Al1 In1 Mg1 S4 in I-4, T/K = 600
functional: DFT (r2SCAN)
third-order anharmonic force in classically sampled thermal configurations as a percent of the harmonic force: 27
Γ_4ph as a percentage of Γ_total for heat-carrying phonons: 16
100 × κC/(κP + κC): 4

Al1 In1 Se3 Te1 Zn1 in P1, T/K = 300
functional: r2SCAN+rVV10
phonon frequency below which 50% of the heat is carried: 34 1/cm
phonon frequency below which 90% of the heat is carried: 70 1/cm

Bi1 In1 S2 Se1 in P21/m
functional: r2SCAN + spin-orbit coupling
remark: The undoped crystal's own electrons and holes change the coefficient by 10 μV/K or more up to 10¹⁸ per cm³ at 900 K, and the second set's often at heavier doping and lower temperature too. Those values hang on the gap, and on giving electrons and holes the same relaxation time. r2SCAN usually makes a gap too narrow. HSE06 gives these bands a gap of 1.35 eV
600 K thermoelectric power (TEP) without doping: -388 μV/K
900 K thermoelectric power (TEP) without doping: -210 μV/K

Cu1 Dy1 S2 in Pnma
functional: DFT (r2SCAN)
root mean square displacement (RMSD) of Dy along the crystallographic a axis at 298 K: 0.089 angstrom
root-mean-square displacement of dysprosium atoms along b at 298 K: 0.084 angstrom
rms thermal displacement of Dy atoms parallel to c at 298 K: 0.096 angstrom
root mean square displacement (RMSD) of Cu along the crystallographic a axis at 298 K: 0.133 angstrom
root-mean-square displacement of copper atoms along b at 298 K: 0.139 angstrom
rms thermal displacement of Cu atoms parallel to c at 298 K: 0.118 angstrom

K1 Lu1 S2 in R-3m
functional: DFT (r2SCAN)
frequency of the strongest IR mode: 184 1/cm
intensity of the strongest IR band: 1037 km/mol
total infrared absorption intensity: 1323 km/mol
max. polar LO freq.: 303 1/cm

Ca1 P2 Sr1 Zn1 in Cmc21
functional: DFT (r2SCAN)
average LO phonon energy: 34 meV

B4 Ga1 Na3 O9 in P21/m, T/K = 600
functional: DFT (r2SCAN)
lattice component of thermal conductivity (κl): 1.8 W m-1 K-1
kL (no isotope scattering): 1.8 W m-1 K-1
lattice thermal conductivity at a crystallite size of 100 nm: 1.6 W m-1 K-1
thermal diffusivity due to phonons: 0.54 mm²/s
constant-volume volumetric heat capacity ρc_v: 3.25 MJ/(m³ K)
specific-heat-weighted anharmonic phonon linewidth in percent of frequency: 5.3

Cu2InGaTe4 in I-42m, holes
functional: r2SCAN + spin-orbit coupling
remark: The undoped crystal's own electrons and holes change the coefficient by 10 μV/K or more up to 10¹⁸ per cm³ at 300 K, up to 10¹⁹ at 600 K and up to 10²⁰ at 900 K, and the second set's often at heavier doping and lower temperature too. Those values, of which some even have their sign reversed, hang on the gap, and on giving electrons and holes the same relaxation time. r2SCAN usually makes a gap too narrow. HSE06 gives these bands a gap of 0.62 eV
thermopower at 600 K for a doping level of 1e+18 cm⁻³: -82 μV/K
thermopower at 600 K for a doping level of 1e+19 cm⁻³: 106 μV/K
thermopower at 600 K for a doping level of 1e+20 cm⁻³: 161 μV/K
thermopower at 600 K for a doping level of 1e+21 cm⁻³: 67 μV/K